Calculated properties

formula & case & functional & remark & IE_v [eV] & adiabatic ionization energy [eV] & electron affinity (vertical) [eV] & AEA [eV] & anion VDE [eV] \\
\hline
gaseous YCl2(OtBu) & name: (tert-butoxo)dichloroyttrium & r2SCAN-D4//ωB97X-D3(BJ) & not checked against measurements & 9.45 & 8.97 & 1.06 & 1.17 & 1.34 \\